Relaxed structures from a DFT study of Mg at the coincidence interface of Cu(111) with W(110)

They can include metastable forms and reference structures, such as a clean host or a free molecule. Learned potentials proposed many of the starting structures, and made any amorphous part.

A periodic cell (Cu119MgW64), relaxed in r2SCAN with the first 36 atoms held:
184
Lattice="0 8.7579 0 -12.641 0 0 0 0.7303 21.6054" pbc="T T T"
W -0.008 2.207 18.65
W -1.585 4.397 18.65
W -0.008 6.586 18.65
W -1.585 8.776 18.65
W -6.326 2.131 18.687
W -9.49 2.154 18.694
W -3.163 2.186 18.675
W -7.908 4.32 18.687
W -4.744 4.343 18.694
W -11.07 4.376 18.675
W -9.49 6.533 18.694
W -6.326 6.51 18.687
W -3.163 6.565 18.675
W -7.908 8.699 18.687
W -4.744 8.722 18.694
W -11.07 8.755 18.675
Cu -0.149 0.766 20.852
Cu -2.719 0.875 20.915
Cu -7.755 1.314 20.92
Cu -1.443 2.955 20.852
Cu -11.514 3.065 20.915
Cu -6.479 3.503 20.92
Cu -0.149 5.145 20.852
Cu -2.719 5.254 20.915
Cu -7.755 5.693 20.92
Cu -1.443 7.334 20.852
Cu -11.514 7.444 20.915
Cu -6.479 7.882 20.92
Cu -10.264 1.044 20.977
Cu -5.219 1.21 20.967
Cu -3.969 3.233 20.977
Cu -9.015 3.4 20.967
Cu -10.264 5.423 20.977
Cu -5.219 5.589 20.967
Cu -3.969 7.612 20.977
Cu -9.015 7.779 20.967
Cu -0.16 1.697 1.339
Cu -1.434 3.883 1.337
Cu -0.161 6.075 1.342
Cu -1.434 8.263 1.338
Cu -2.71 1.729 1.371
Cu -10.249 1.796 1.416
Cu -7.74 1.883 1.434
Cu -5.253 1.851 1.435
Cu -11.527 3.922 1.376
Cu -8.985 4.045 1.437
Cu -3.988 3.983 1.413
Cu -6.501 4.074 1.429
Cu -2.709 6.108 1.374
Cu -10.251 6.175 1.419
Cu -5.25 6.23 1.439
Cu -7.74 6.263 1.435
Cu -11.527 8.3 1.376
Cu -8.988 8.421 1.442
Cu -3.988 8.36 1.413
Cu -6.499 8.45 1.435
Cu -11.541 1.034 3.423
Cu -1.431 1.014 3.396
Cu -2.699 3.219 3.421
Cu -0.166 3.205 3.402
Cu -11.544 5.412 3.433
Cu -1.43 5.383 3.4
Cu -2.697 7.596 3.421
Cu -0.168 7.58 3.402
Cu -9.009 1.085 3.501
Cu -6.493 1.096 3.511
Cu -3.969 1.058 3.456
Cu -10.269 3.255 3.459
Cu -7.75 3.288 3.508
Cu -5.239 3.277 3.487
Cu -3.964 5.436 3.467
Cu -9.009 5.467 3.498
Cu -6.493 5.477 3.509
Cu -10.277 7.629 3.471
Cu -7.749 7.666 3.513
Cu -5.23 7.651 3.5
Cu -10.291 0.315 5.53
Cu -2.686 0.285 5.467
Cu -0.167 0.272 5.457
Cu -11.538 2.486 5.472
Cu -3.963 2.509 5.495
Cu -1.424 2.466 5.46
Cu -0.168 4.647 5.486
Cu -10.285 4.699 5.525
Cu -2.683 4.657 5.494
Cu -1.425 6.815 5.451
Cu -11.557 6.857 5.503
Cu -3.943 6.88 5.527
Cu -5.214 0.338 5.557
Cu -7.75 0.358 5.578
Cu -9.016 2.535 5.555
Cu -6.489 2.549 5.568
Cu -7.75 4.741 5.571
Cu -5.219 4.723 5.552
Cu -9.019 6.913 5.56
Cu -6.483 6.927 5.575
Cu -2.697 1.728 7.497
Cu -0.151 1.697 7.502
Cu -1.424 8.198 7.477
Cu -10.296 1.774 7.572
Cu -5.22 1.831 7.596
Cu -7.755 1.873 7.631
Cu -11.557 3.903 7.555
Cu -3.94 3.949 7.568
Cu -1.419 3.854 7.579
Cu -9.024 4.032 7.606
Cu -6.486 4.063 7.63
Cu -0.177 6.043 7.579
Cu -2.671 6.065 7.566
Cu -10.307 6.155 7.579
Cu -5.205 6.212 7.607
Cu -7.754 6.253 7.633
Cu -11.586 8.284 7.576
Cu -3.914 8.335 7.586
Cu -9.032 8.405 7.611
Cu -6.48 8.436 7.634
Mg -1.44 0.775 9.596
Cu -11.474 0.912 9.649
Cu -4.016 1.054 9.623
Cu -10.25 3.247 9.624
Cu -11.496 5.267 9.649
Cu -3.998 5.389 9.627
Cu -10.264 7.63 9.628
Cu -9.003 1.228 9.678
Cu -6.498 1.319 9.728
Cu -0.121 3.021 9.685
Cu -2.737 3.095 9.655
Cu -5.239 3.383 9.662
Cu -7.756 3.526 9.736
Cu -1.443 5.167 9.709
Cu -9.015 5.611 9.68
Cu -6.483 5.705 9.73
Cu -0.126 7.323 9.721
Cu -2.748 7.394 9.67
Cu -5.222 7.776 9.669
Cu -7.755 7.896 9.734
W -11.055 2.186 11.908
W -4.722 2.161 11.922
W -9.467 4.34 11.927
W -6.308 4.323 11.948
W -12.63 4.403 11.924
W -3.146 4.388 11.92
W -4.732 6.534 11.924
W -11.04 6.556 11.914
W -1.565 6.601 11.929
W -9.466 8.719 11.926
W -6.308 8.704 11.946
W -3.154 8.758 11.932
W -7.888 2.132 11.953
W -1.568 2.219 11.972
W -7.887 6.51 11.951
W -12.611 8.774 11.957
W -12.631 2.195 14.175
W -9.475 2.163 14.175
W -6.314 2.152 14.182
W -3.158 2.183 14.176
W -7.895 4.341 14.183
W -11.053 4.368 14.166
W -4.735 4.354 14.175
W -1.575 4.387 14.17
W -9.474 6.541 14.176
W -6.314 6.531 14.182
W -12.633 6.567 14.17
W -3.156 6.558 14.17
W -11.054 8.748 14.168
W -7.896 8.719 14.183
W -4.735 8.734 14.174
W -1.576 8.756 14.178
W -11.057 2.179 16.432
W -7.9 2.151 16.446
W -4.741 2.164 16.443
W -1.58 2.192 16.426
W -6.32 4.341 16.446
W -12.637 4.381 16.425
W -9.479 4.352 16.442
W -3.161 4.37 16.434
W -7.9 6.529 16.446
W -4.74 6.543 16.442
W -11.057 6.558 16.431
W -1.58 6.57 16.426
W -9.478 8.731 16.442
W -6.32 8.719 16.447
W -3.161 8.748 16.434
W -12.638 8.759 16.425

A slab (Cu119MgW64), relaxed in r2SCAN with the first 36 atoms held:
184
Lattice="0 8.7579 0 -12.641 0 0 0 0 32.29" pbc="T T F"
W -1.585 0.018 13.183
W -6.325 2.131 13.22
W -9.49 2.154 13.227
W -3.163 2.186 13.208
W -0.008 2.207 13.183
W -7.908 4.32 13.22
W -4.744 4.343 13.227
W -11.07 4.376 13.208
W -1.585 4.397 13.183
W -9.49 6.533 13.227
W -6.325 6.51 13.22
W -3.163 6.565 13.208
W -0.008 6.586 13.183
W -7.908 8.699 13.22
W -4.744 8.722 13.227
W -11.07 8.755 13.208
Cu -0.149 0.766 15.385
Cu -2.719 0.875 15.448
Cu -1.443 2.955 15.385
Cu -11.514 3.065 15.448
Cu -0.149 5.145 15.385
Cu -2.719 5.254 15.448
Cu -1.443 7.334 15.385
Cu -11.514 7.444 15.448
Cu -10.264 1.044 15.509
Cu -5.218 1.21 15.499
Cu -7.754 1.314 15.452
Cu -3.969 3.233 15.509
Cu -9.015 3.4 15.499
Cu -6.479 3.503 15.452
Cu -10.264 5.423 15.509
Cu -5.218 5.589 15.499
Cu -7.754 5.693 15.452
Cu -3.969 7.612 15.509
Cu -9.015 7.779 15.499
Cu -6.479 7.882 15.452
W -11.064 2.173 6.5
W -7.906 2.168 6.506
W -4.749 2.17 6.504
W -1.587 2.175 6.496
W -9.485 4.36 6.503
W -6.328 4.357 6.506
W -3.169 4.363 6.5
W -0.005 4.365 6.496
W -7.906 6.547 6.506
W -4.749 6.549 6.504
W -11.064 6.552 6.5
W -1.587 6.554 6.496
W -9.485 8.739 6.504
W -6.328 8.736 6.506
W -3.169 8.742 6.5
W -0.005 8.744 6.496
W -9.485 2.17 8.698
W -6.327 2.167 8.701
W -3.168 2.174 8.693
W -0.006 2.177 8.687
W -11.066 4.363 8.693
W -7.906 4.356 8.701
W -4.748 4.359 8.699
W -1.587 4.366 8.687
W -9.485 6.548 8.699
W -6.327 6.545 8.701
W -3.168 6.553 8.693
W -0.006 6.556 8.687
W -11.066 8.742 8.693
W -7.906 8.735 8.701
W -4.748 8.738 8.698
W -1.587 8.745 8.687
W -11.065 2.178 10.961
W -7.907 2.155 10.973
W -4.747 2.165 10.97
W -1.587 2.186 10.951
W -6.327 4.345 10.973
W -9.486 4.354 10.97
W -3.169 4.367 10.961
W -0.005 4.376 10.951
W -7.907 6.534 10.973
W -4.748 6.544 10.97
W -11.065 6.556 10.961
W -1.588 6.565 10.951
W -9.486 8.733 10.97
W -6.327 8.724 10.973
W -3.169 8.746 10.961
W -0.005 8.755 10.951
Cu -1.431 0.249 17.493
Cu -11.527 0.282 17.523
Cu -0.16 2.439 17.492
Cu -2.706 2.471 17.525
Cu -1.432 4.628 17.493
Cu -11.526 4.661 17.523
Cu -2.705 6.849 17.523
Cu -0.16 6.818 17.492
Cu -3.982 0.341 17.56
Cu -8.986 0.397 17.578
Cu -6.494 0.426 17.571
Cu -10.249 2.531 17.559
Cu -7.736 2.614 17.57
Cu -5.246 2.584 17.579
Cu -3.983 4.719 17.559
Cu -8.985 4.775 17.576
Cu -6.494 4.805 17.569
Cu -10.25 6.91 17.558
Cu -7.737 6.995 17.569
Cu -5.246 6.965 17.577
Cu -11.534 1.778 19.583
Cu -8.999 1.817 19.64
Cu -3.965 1.797 19.616
Cu -1.427 1.762 19.566
Cu -10.264 3.989 19.612
Cu -7.74 4.014 19.646
Cu -5.23 4.005 19.637
Cu -2.696 3.966 19.582
Cu -0.162 3.953 19.565
Cu -1.427 6.141 19.566
Cu -11.535 6.157 19.583
Cu -9 6.197 19.634
Cu -6.487 6.207 19.642
Cu -3.964 6.177 19.61
Cu -2.695 8.345 19.583
Cu -0.162 8.332 19.567
Cu -10.266 8.368 19.613
Cu -7.741 8.396 19.648
Cu -5.229 8.387 19.639
Cu -6.487 1.825 19.653
Cu -0.163 1.049 21.64
Cu -1.427 3.239 21.635
Cu -2.691 5.435 21.648
Cu -0.163 5.429 21.638
Cu -1.427 7.617 21.639
Cu -10.274 1.067 21.675
Cu -7.744 1.08 21.722
Cu -5.223 1.075 21.709
Cu -2.691 1.054 21.65
Cu -11.539 3.247 21.65
Cu -9.007 3.264 21.697
Cu -6.484 3.264 21.719
Cu -3.958 3.254 21.674
Cu -10.275 5.448 21.672
Cu -7.746 5.457 21.701
Cu -5.222 5.453 21.688
Cu -11.54 7.626 21.654
Cu -9.01 7.645 21.694
Cu -6.484 7.65 21.71
Cu -3.956 7.634 21.671
Cu -11.54 0.325 23.714
Cu -3.954 0.327 23.731
Cu -1.426 0.32 23.701
Cu -10.28 2.521 23.725
Cu -2.685 2.514 23.704
Cu -0.163 2.51 23.697
Cu -11.543 4.704 23.71
Cu -9.018 4.712 23.739
Cu -3.948 4.705 23.719
Cu -1.424 4.699 23.697
Cu -10.278 6.899 23.73
Cu -5.217 6.893 23.741
Cu -2.688 6.891 23.71
Cu -0.163 6.89 23.7
Cu -9.011 0.334 23.751
Cu -6.482 0.341 23.795
Cu -7.739 2.518 23.793
Cu -5.225 2.514 23.781
Cu -6.483 4.708 23.756
Cu -7.748 6.896 23.751
Cu -1.405 1.778 25.749
Cu -0.161 3.968 25.748
Cu -1.415 6.155 25.748
Cu -11.558 1.781 25.76
Cu -9.068 1.786 25.784
Cu -3.891 1.781 25.765
Cu -10.291 3.975 25.773
Cu -7.774 4.025 25.788
Cu -5.183 4.023 25.777
Cu -2.671 3.969 25.754
Cu -11.548 6.159 25.759
Cu -9.039 6.167 25.787
Cu -6.478 6.172 25.795
Cu -3.92 6.163 25.769
Cu -7.779 8.316 25.791
Cu -5.177 8.314 25.781
Cu -2.667 8.346 25.761
Cu -0.161 8.345 25.751
Cu -10.294 8.351 25.78
Mg -6.477 1.789 26.322

A slab (Cu120MgW64), relaxed in r2SCAN with the first 36 atoms held:
185
Lattice="0 8.7579 0 -12.641 0 0 0 0 32.29" pbc="T T F"
W -1.585 0.018 13.183
W -6.325 2.131 13.22
W -9.49 2.154 13.227
W -3.163 2.186 13.208
W -0.008 2.207 13.183
W -7.908 4.32 13.22
W -4.744 4.343 13.227
W -11.07 4.376 13.208
W -1.585 4.397 13.183
W -9.49 6.533 13.227
W -6.325 6.51 13.22
W -3.163 6.565 13.208
W -0.008 6.586 13.183
W -7.908 8.699 13.22
W -4.744 8.722 13.227
W -11.07 8.755 13.208
Cu -0.149 0.766 15.385
Cu -2.719 0.875 15.448
Cu -1.443 2.955 15.385
Cu -11.514 3.065 15.448
Cu -0.149 5.145 15.385
Cu -2.719 5.254 15.448
Cu -1.443 7.334 15.385
Cu -11.514 7.444 15.448
Cu -10.264 1.044 15.509
Cu -5.218 1.21 15.499
Cu -7.754 1.314 15.452
Cu -3.969 3.233 15.509
Cu -9.015 3.4 15.499
Cu -6.479 3.503 15.452
Cu -10.264 5.423 15.509
Cu -5.218 5.589 15.499
Cu -7.754 5.693 15.452
Cu -3.969 7.612 15.509
Cu -9.015 7.779 15.499
Cu -6.479 7.882 15.452
Mg -0.003 2.174 4.243
W -0.006 4.352 6.448
W -0.005 8.755 6.447
W -11.032 2.171 6.509
W -7.908 2.166 6.514
W -4.748 2.17 6.512
W -1.621 2.174 6.504
W -9.489 4.369 6.493
W -6.329 4.358 6.504
W -3.165 4.372 6.49
W -7.911 6.545 6.504
W -4.745 6.548 6.502
W -11.076 6.551 6.492
W -1.576 6.553 6.489
W -9.49 8.727 6.493
W -6.327 8.733 6.504
W -3.165 8.73 6.488
W -9.48 2.168 8.706
W -6.327 2.166 8.703
W -3.174 2.173 8.7
W -0.006 2.176 8.689
W -11.063 4.368 8.694
W -7.904 4.357 8.703
W -4.75 4.36 8.7
W -1.59 4.371 8.688
W -9.486 6.547 8.7
W -6.327 6.545 8.702
W -3.168 6.552 8.694
W -0.006 6.555 8.679
W -11.063 8.735 8.694
W -7.904 8.732 8.702
W -4.75 8.735 8.7
W -1.59 8.739 8.688
W -0.005 4.377 10.949
W -0.005 8.752 10.949
W -11.066 2.177 10.961
W -7.907 2.155 10.976
W -4.748 2.164 10.973
W -1.586 2.186 10.951
W -6.327 4.345 10.974
W -9.488 4.353 10.969
W -3.167 4.366 10.959
W -7.908 6.534 10.973
W -4.747 6.543 10.97
W -11.065 6.556 10.962
W -1.587 6.565 10.952
W -9.488 8.733 10.969
W -6.327 8.723 10.974
W -3.167 8.746 10.96
Cu -11.528 0.284 17.525
Cu -1.431 0.251 17.494
Cu -0.16 2.441 17.494
Cu -2.704 2.472 17.525
Cu -1.431 4.63 17.494
Cu -11.527 4.663 17.525
Cu -0.16 6.82 17.494
Cu -2.705 6.851 17.525
Cu -3.982 0.341 17.56
Cu -8.986 0.397 17.577
Cu -6.494 0.425 17.569
Cu -10.25 2.532 17.559
Cu -7.737 2.615 17.568
Cu -5.245 2.585 17.578
Cu -3.982 4.72 17.56
Cu -8.986 4.776 17.577
Cu -6.494 4.804 17.569
Cu -10.25 6.911 17.56
Cu -7.737 6.994 17.568
Cu -5.245 6.964 17.578
Cu -11.535 1.78 19.586
Cu -9.002 1.819 19.637
Cu -6.488 1.825 19.643
Cu -3.963 1.799 19.613
Cu -1.427 1.764 19.569
Cu -10.267 3.991 19.615
Cu -7.743 4.016 19.644
Cu -5.229 4.007 19.636
Cu -2.695 3.968 19.585
Cu -0.162 3.954 19.569
Cu -1.427 6.143 19.569
Cu -11.535 6.159 19.586
Cu -9.002 6.198 19.637
Cu -6.488 6.205 19.643
Cu -3.963 6.178 19.613
Cu -2.695 8.347 19.585
Cu -0.162 8.333 19.57
Cu -10.267 8.37 19.615
Cu -7.743 8.395 19.644
Cu -5.229 8.386 19.636
Cu -0.163 1.05 21.644
Cu -1.427 3.239 21.642
Cu -0.163 5.429 21.644
Cu -1.427 7.618 21.642
Cu -10.276 1.069 21.678
Cu -7.747 1.08 21.706
Cu -5.22 1.076 21.693
Cu -2.69 1.056 21.654
Cu -11.54 3.247 21.657
Cu -9.011 3.267 21.696
Cu -6.484 3.269 21.705
Cu -3.955 3.256 21.674
Cu -10.276 5.448 21.678
Cu -2.69 5.435 21.654
Cu -7.747 5.459 21.706
Cu -5.22 5.455 21.693
Cu -11.54 7.626 21.657
Cu -9.011 7.646 21.696
Cu -6.484 7.648 21.705
Cu -3.955 7.636 21.674
Cu -11.54 0.322 23.718
Cu -9.012 0.334 23.75
Cu -3.952 0.327 23.731
Cu -1.425 0.317 23.705
Cu -10.277 2.518 23.735
Cu -5.217 2.522 23.748
Cu -2.688 2.511 23.715
Cu -0.162 2.507 23.706
Cu -11.54 4.701 23.717
Cu -3.952 4.706 23.731
Cu -1.425 4.697 23.705
Cu -10.276 6.897 23.734
Cu -5.217 6.901 23.748
Cu -2.688 6.89 23.715
Cu -0.162 6.886 23.706
Cu -6.482 0.335 23.757
Cu -7.747 2.525 23.758
Cu -9.012 4.713 23.75
Cu -6.482 4.714 23.758
Cu -7.747 6.904 23.758
Cu -11.54 1.781 25.763
Cu -9.012 1.789 25.79
Cu -6.477 1.791 25.795
Cu -3.945 1.784 25.773
Cu -1.421 1.777 25.752
Cu -10.278 3.975 25.777
Cu -7.745 3.981 25.796
Cu -5.21 3.978 25.787
Cu -2.682 3.969 25.76
Cu -0.16 3.967 25.753
Cu -11.54 6.16 25.763
Cu -9.012 6.168 25.79
Cu -6.477 6.17 25.795
Cu -3.945 6.163 25.773
Cu -1.421 6.156 25.752
Cu -2.682 8.348 25.76
Cu -0.161 8.346 25.753
Cu -10.278 8.354 25.777
Cu -7.745 8.36 25.796
Cu -5.21 8.357 25.787

A slab (Cu119MgW64), relaxed in r2SCAN with the first 36 atoms held:
184
Lattice="0 8.7579 0 -12.641 0 0 0 0 32.29" pbc="T T F"
W -1.585 0.018 13.183
W -6.325 2.131 13.22
W -9.49 2.154 13.227
W -3.163 2.186 13.208
W -0.008 2.207 13.183
W -7.908 4.32 13.22
W -4.744 4.343 13.227
W -11.07 4.376 13.208
W -1.585 4.397 13.183
W -9.49 6.533 13.227
W -6.325 6.51 13.22
W -3.163 6.565 13.208
W -0.008 6.586 13.183
W -7.908 8.699 13.22
W -4.744 8.722 13.227
W -11.07 8.755 13.208
Cu -0.149 0.766 15.385
Cu -2.719 0.875 15.448
Cu -1.443 2.955 15.385
Cu -11.514 3.065 15.448
Cu -0.149 5.145 15.385
Cu -2.719 5.254 15.448
Cu -1.443 7.334 15.385
Cu -11.514 7.444 15.448
Cu -10.264 1.044 15.509
Cu -5.218 1.21 15.499
Cu -7.754 1.314 15.452
Cu -3.969 3.233 15.509
Cu -9.015 3.4 15.499
Cu -6.479 3.503 15.452
Cu -10.264 5.423 15.509
Cu -5.218 5.589 15.499
Cu -7.754 5.693 15.452
Cu -3.969 7.612 15.509
Cu -9.015 7.779 15.499
Cu -6.479 7.882 15.452
W -11.064 2.173 6.5
W -7.906 2.168 6.506
W -4.749 2.17 6.504
W -1.587 2.175 6.496
W -9.484 4.359 6.504
W -6.328 4.357 6.506
W -3.169 4.362 6.5
W -0.005 4.365 6.496
W -7.906 6.546 6.505
W -4.749 6.549 6.504
W -11.064 6.552 6.5
W -1.587 6.554 6.496
W -9.484 8.738 6.504
W -6.328 8.736 6.506
W -3.169 8.742 6.5
W -0.005 8.744 6.496
W -9.485 2.169 8.699
W -6.327 2.166 8.701
W -3.168 2.174 8.693
W -0.006 2.177 8.687
W -11.066 4.363 8.693
W -7.906 4.356 8.701
W -4.748 4.359 8.698
W -1.587 4.366 8.687
W -9.485 6.548 8.699
W -6.327 6.545 8.701
W -3.168 6.552 8.693
W -0.006 6.556 8.687
W -11.066 8.742 8.693
W -7.906 8.735 8.701
W -4.748 8.738 8.698
W -1.587 8.745 8.687
W -11.065 2.177 10.961
W -7.907 2.155 10.973
W -4.748 2.165 10.97
W -1.587 2.186 10.951
W -6.327 4.345 10.973
W -9.486 4.354 10.97
W -3.169 4.367 10.961
W -0.005 4.375 10.951
W -7.907 6.534 10.973
W -4.748 6.544 10.97
W -11.065 6.556 10.961
W -1.587 6.565 10.951
W -9.486 8.733 10.97
W -6.327 8.724 10.973
W -3.169 8.746 10.961
W -0.005 8.755 10.951
Cu -11.528 0.286 17.525
Cu -1.431 0.253 17.494
Cu -0.16 2.443 17.495
Cu -2.705 2.473 17.527
Cu -1.431 4.63 17.496
Cu -11.527 4.663 17.526
Cu -0.16 6.821 17.494
Cu -2.702 6.853 17.521
Cu -3.983 0.342 17.562
Cu -8.985 0.398 17.579
Cu -6.494 0.422 17.566
Cu -10.249 2.533 17.562
Cu -7.737 2.614 17.569
Cu -5.245 2.584 17.578
Cu -3.982 4.72 17.559
Cu -8.986 4.776 17.576
Cu -6.494 4.803 17.567
Cu -10.252 6.913 17.556
Cu -7.737 6.994 17.568
Cu -5.246 6.964 17.577
Cu -11.535 1.783 19.588
Cu -9 1.82 19.644
Cu -6.488 1.813 19.635
Cu -3.965 1.8 19.619
Cu -1.428 1.768 19.57
Cu -10.265 3.991 19.619
Cu -7.742 4.013 19.643
Cu -5.229 4.004 19.634
Cu -2.697 3.968 19.59
Cu -0.162 3.956 19.571
Cu -1.426 6.146 19.567
Cu -11.537 6.161 19.585
Cu -9.009 6.201 19.627
Cu -6.488 6.202 19.641
Cu -3.956 6.181 19.602
Cu -0.162 8.338 19.568
Cu -10.268 8.373 19.614
Cu -7.742 8.389 19.648
Cu -5.229 8.38 19.639
Cu -2.693 8.35 19.585
Cu -0.163 1.055 21.644
Cu -1.428 3.241 21.645
Cu -0.163 5.432 21.642
Cu -1.424 7.623 21.641
Cu -10.279 1.073 21.682
Cu -7.749 1.068 21.71
Cu -5.219 1.064 21.697
Cu -2.688 1.061 21.657
Cu -11.539 3.249 21.661
Cu -6.484 3.24 21.688
Cu -9.004 3.27 21.713
Cu -3.962 3.26 21.69
Cu -2.681 5.44 21.653
Cu -10.286 5.452 21.677
Cu -7.77 5.468 21.687
Cu -5.198 5.464 21.674
Cu -11.544 7.631 21.656
Cu -9.021 7.649 21.696
Cu -6.485 7.634 21.719
Cu -3.946 7.639 21.673
Cu -11.548 0.321 23.722
Cu -3.929 0.331 23.737
Cu -1.421 0.316 23.709
Cu -10.295 2.519 23.745
Cu -2.673 2.511 23.725
Cu -0.164 2.503 23.712
Cu -11.559 4.7 23.721
Cu -3.904 4.706 23.745
Cu -1.409 4.696 23.708
Cu -10.29 6.898 23.738
Cu -2.677 6.89 23.717
Cu -0.164 6.888 23.707
Cu -9.039 0.337 23.757
Cu -6.484 0.344 23.767
Cu -7.78 2.491 23.777
Cu -5.188 2.489 23.766
Cu -9.064 4.712 23.764
Mg -6.483 4.719 23.824
Cu -5.194 6.948 23.76
Cu -7.773 6.95 23.771
Cu -11.547 1.771 25.777
Cu -9.03 1.785 25.81
Cu -6.479 1.816 25.803
Cu -3.931 1.78 25.793
Cu -1.418 1.768 25.765
Cu -10.295 3.969 25.794
Cu -2.669 3.964 25.775
Cu -0.163 3.96 25.765
Cu -11.542 6.154 25.768
Cu -9.002 6.163 25.792
Cu -3.96 6.159 25.774
Cu -1.424 6.151 25.756
Cu -10.282 8.347 25.787
Cu -2.682 8.341 25.768
Cu -0.163 8.337 25.761
Cu -7.751 8.382 25.809
Cu -5.209 8.379 25.8
Cu -7.776 3.97 25.907
Cu -5.184 3.967 25.898
Cu -6.48 6.209 25.905
